{"formula": "an O vacancy near the interface of orthorhombic HfO2(100) on amorphous SiO2", "case": "3.0 Å into the orthorhombic HfO2 from interface 1, at a site bonded to 4 Hf", "xc": "TASK", "remark": "one site in one model; the same calculation in HSE06 missed its lab check", "ε(+2/+1) − E_VBM (orthorhombic HfO2) [eV]": 3.50, "ε(+1/0) − E_VBM (orthorhombic HfO2) [eV]": 3.75, "ε(0/-2) − E_VBM (orthorhombic HfO2) [eV]": 4.98}